Calculated properties

Formula & Symmetry & Case & Functional & Remark & Result \\
\hline
Na2Sr3LaCuZn4Si5 & R3m & - & r2SCAN+rVV10 & - & density 4.24 g/cm³; energy above competing phases 43 meV/atom; cohesive energy 3.39 eV/atom; states at Fermi level 0.24 per eV per atom \\
RbIn$_2$Te$_4$ & C2/m, No. 12 & - & r2SCAN+rVV10 & - & volume 37.1 Å³ per atom \\
Fe$_5$Ir$_4$Al & Cmmm, No. 65 & - & DFT-r2SCAN & - & formation energy -0.34 eV per atom \\
Ba$_8$IrV$_{15}$O$_{40}$(SeO$_3$)$_8$ & Pm, No. 6 & - & DFT-r2SCAN & the magnetic order is undecided & largest atomic moment 0.58 μB; magnetisation 0.02 T \\
Ba3TiO4(O2) & I4/mcm & - & DFT-r2SCAN & - & formation energy -2.87 eV per atom \\
In$_4$SnSe$_4$ & I$\bar{4}$, No. 82 & - & r2SCAN+rVV10 & - & bulk modulus 26 GPa \\
NaTi$_5$O$_4$ (0001) surface & R$\bar{3}$m, No. 166 & - & r2SCAN+rVV10 & - & work function 2.97 eV \\
Ni$_9$Cu$_3$Ge$_4$Si$_2$ & P$\bar{6}$2m, No. 189 & - & DFT-r2SCAN & - & shear modulus 68 GPa; Young's modulus 182 GPa \\
La$_2$MgTeSe$_3$ & Pnma, No. 62 & - & DFT-r2SCAN & - & density 4.75 g/cm³; energy above competing phases 87 meV/atom; cohesive energy 4.68 eV/atom \\
CsSi$_3$P$_2$ & C2/m, No. 12 & - & r2SCAN+rVV10 & - & volume 23.9 Å³ per atom \\
Cs$_6$CaGe$_8$ & Pa$\bar{3}$, No. 205 & - & the study of doping limits (r2SCAN, against HSE06's band edges) & - & p-type doping limit above the valence-band top 1.23 eV \\
Ac$_2$PS & R$\bar{3}$m, No. 166 & - & DFT-r2SCAN & - & formation energy -2.09 eV per atom \\
Y$_6$Nb$_3$C$_8$ & P$\bar{3}$1m, No. 162 & compare: mixture & RPBE & - & volume in RPBE 15.27 Å³ per atom; formation energy in RPBE -0.305 eV per atom; largest moment on an atom in RPBE 0.02 μB \\
Ca$_2$ZnO$_3$ & Cmc2$_1$, No. 36 & - & DFT-r2SCAN & - & density-of-states mass of the electrons 0.42 mₑ; density-of-states mass of the holes 14.60 mₑ; electrons' least distance to the next band, among the states near their edge 1.65 eV; electron mass in the lightest direction 0.40 mₑ; electron mass in the heaviest direction 0.49 mₑ; distance from the electrons' edge to the other spin's 0.00 eV \\
Rb2CdSiTe4 & I-42m & - & DFT-r2SCAN & - & volume 36.0 Å³ per atom \\
SrCaCo(PO$_4$)$_2$ & P$\bar{1}$, No. 2 & neutral O vacancy (VO) & r2SCAN+U & - & change of the net moment by a vacancy 0.00 μB \\